| compound | symmetry | case | functional | remark | result |
|---|---|---|---|---|---|
| monoclinic ZrO2 | P21/c | F on O's site next to Ge on Zr's site, charge 0, spin 1/2, on the O site with 3 Zr at a mean 2.09 Å, about C1 symmetry, nucleus: Zr with 7 O at 2.06 to 2.28 Å, 3.74 Å from the atom with the most spin | PBEsol on HSE06 geometries | this charge is never the stable one; the isotropic part is numerically unsure by about 3 MHz; the isotropic part lacks core polarization | isotropic component of the ⁹¹Zr hyperfine tensor -4.46 MHz |
| (101)-oriented α-cristobalite SiO2 with a single-silanol surface concentration of 4.9 × 10¹⁴ cm⁻² | - | adsorbed product of the step O-Ga(NMe2)2* + H → O-Ga(NMe2)* + HNMe2 (earlier: Ga(NMe2)3 monomer binds at O-H and loses NMe2 as HNMe2), coverage 0.61 per nm² | r2SCAN on r2SCAN+rVV10 geometries | the product may have lower forms | vacuum level (VL) shift due to the adsorbate, referenced to the adsorbate-free surface -0.49 eV |
| atomic C adsorbed on Ru/Si-terminated CsCl-type RuSi(110) precovered with 14.4 Si per nm² | - | 0.97 nm² cell | rev-vdW-DF2 | the surface itself rearranges | shortest C–Si bond length between adsorbate and surface 1.83 Å |
| solid Ba(C5Me5)2(thf)2 | - | molecular crystal, space group C2/c, 4 formula units per primitive cell | r2SCAN-D4//rev-vdW-DF2 | the same calculation in rev-vdW-DF2 missed its lab check on differences between like compounds; melting and decomposition are ignored; this method overstates metal-organics' vapor pressures, on average over tenfold | log10 VP (Pa, 25 °C) -8.7; log10 VP (Pa, 200 °C) 1.9; log10 VP (Pa, 250 °C) 3.6; log10 VP (Pa, 300 °C) 5.0; sublimation temperature T_sub at a vapour pressure of 1 mmHg 479 K |
| amorphous Ga-Zn mixed oxide with a molar Ga-to-Zn ratio of 5:1 | - | Ga atom (bonded to 4 O at 1.79 to 1.89 Å) (the higher in coupling of 2 such), defect-free, quenched sample 8 | r²SCAN | such values missed their lab check; a learned potential made the glass | nuclear quadrupole coupling constant C_Q of ⁷¹Ga 13.6 MHz; EFG asymmetry parameter η 0.84 |
| cubic Sc2O3 | Ia-3 | interstitial Ar, with the pure elements as reservoirs | rev-vdW-DF2 with HSE06 band edges | a lower state may be missing; not checked against measurements | formation energy with the Fermi level at midgap 5.29 eV; favoured charge state with the Fermi energy at the middle of the band gap 0.00 e |
| gaseous BiI3 | - | name: bismuth triiodide | G0W0@ωB97X-D3(BJ)//ωB97X-D3(BJ) | not checked against measurements | ionization energy of occupied level 2, counted from the highest, degenerate levels grouped 10.2 eV; ionization energy of occupied level 3, counted from the highest, degenerate levels grouped 11.3 eV; ionization energy of occupied level 4, counted from the highest, degenerate levels grouped 11.9 eV; ionization energy of occupied level 5, counted from the highest, degenerate levels grouped 18.2 eV; ionization energy of occupied level 6, counted from the highest, degenerate levels grouped 21.0 eV; ionization energy of occupied level 7, counted from the highest, degenerate levels grouped 22.5 eV |
| HZO | Pc | (W_Hf + Va_O) complex, polar orthorhombic phase, Hf and Zr in alternate (001) planes, charge -1, spin 1/2, on the O site with 1 Hf and 2 Zr at a mean 2.11 Å, about C1 symmetry, nucleus: O with 2 Zr at 2.02 to 2.19 Å and 1 Hf at 2.11 Å, 3.56 Å from the atom with the most spin | PBEsol on HSE06 geometries | this charge is never the stable one; the ground state is unsure | ¹⁷O hyperfine coupling (Axx + Ayy + Azz)/3 -4.57 MHz; ¹⁷O anisotropic HFCC A_aniso (A∥ = A_iso + 2A_aniso) -1.84 MHz; nuclear quadrupole coupling constant of ¹⁷O 1.22 MHz; site spin magnetisation (Voronoi-cell integration) 0.019 electrons |
| α-alumina | - | Ru_i defect, charge 0, spin 1, about S6 symmetry, nucleus: Al with 6 O at 1.84 to 1.98 Å, 3.69 Å from the atom with the most spin, mean of 6 alike | DD-PBE0 on HSE06 geometries | the ground state is unsure; the isotropic part lacks core polarization | ²⁷Al isotropic hyperfine coupling constant 2.88 MHz; ²⁷Al dipolar hyperfine coupling b (A∥ = a_iso + 2b) 0.48 MHz |
| H at an interstitial site in amorphous In-Sn-Zn oxide (In:Sn:Zn = 3:1:2 at. ratio) | - | 145-atom sample no. 6 | HSE06 + transition-state theory with r2SCAN prefactors | a learned potential made the glass; the activation energy is too high, to judge by measurements on In-Ga-Zn oxides | diffusion activation energy of the defect (charge state +1, 100–400 °C) 1.12 eV; log10 of the diffusion prefactor in cm²/s (charge +1, 100 to 400 °C) -1.2 |
| isolated W adatom at a close-packed step edge of Nb(110) | - | - | GGA-PBEsol | the same calculation in r2SCAN+rVV10 missed its lab check on metal adatoms; one such structure, met by chance | adsorption energy from the isolated gas-phase atom, surface-incorporated or rearranged configuration -8.335 eV |
| hydrogen-passivated silicon (110) surface outside the reaction site | - | reaction Br* + H* → HBr(g) (recombinative desorption) at two top atoms that face each other across a trough (Si-Br and Si-H), 1.25 nm² cell | rev-vdW-DF2//r2SCAN+rVV10 | not checked against measurements | reaction energy with products at infinite separation 3.11 eV; reaction energy to the adsorbed products, before desorption 2.76 eV; energy cost of desorbing the gaseous product from the surface 0.35 eV |
| beta-silicon carbide | - | Cl_C defect, net spin 0 μB at charge +3 and 1 μB at charge +2 | DD-r2SCAN | - | E(+3/+2) - E_VBM 1.65 eV; E_CBM - E(+3/+2) 0.95 eV |
| antipolar orthorhombic Pbca Hf0.5Zr0.5O2 with a titanium cation fraction of 12.5% | - | clamped to the polar phase's (111) plane at +2% biaxial strain, in its own lowest orientation, one quasi-random Hf14Zr14Ti4O64 cell | r2SCAN+rVV10 | not checked against measurements | shortest cell edge in the pseudocubic setting 5.018 Å; intermediate pseudocubic lattice parameter 5.074 Å; largest of the three pseudocubic cell lengths 5.260 Å |
| Si4O5N2 (amorphous) | - | reaction Si-N + HBr → Si-Br + H-N of one molecule with one Si-N bond, at one 1.75 Å bond picked for a low product, with the attacked Si bonded to 2 O and 2 N, and the leaving N to 3 Si at angles of 88° and 137° to the bond | r2SCAN on r2SCAN+rVV10 geometries | barely checked against measurements; a learned potential made the glass; probably about 0.2 eV too low, to judge by coupled cluster on molecules | energy of the activated complex relative to the free gas and the bare glass 0.93 eV; barrier to reaction from the molecule's energetically most favourable state beside the bond 0.86 eV |
| amorphous oxide with a metal composition of In:Ga:Zn = 3:2:1 | - | O atom (bonded to 2 In, 1 Ga and 1 Zn; 3.83 Å from the defect) at an O vacancy (charge +2; the missing O was bonded to 1 In, 1 Ga and 2 Zn; nearest metals Ga at 2.3 Å, Zn at 2.3 Å, Zn at 2.5 Å, In at 2.6 Å and Zn at 3.1 Å) | r²SCAN | not checked against measurements; a learned potential made the glass; without the cell's charged background, about 0.2 eV higher per unit of positive charge; with the core hole its sign may differ | O 1s binding energy shift in the initial-state approximation, relative to the O mean in the pristine film 0.15 eV; initial-state O 1s core-level binding energy shift relative to the same atom in the defect-free structure 0.17 eV |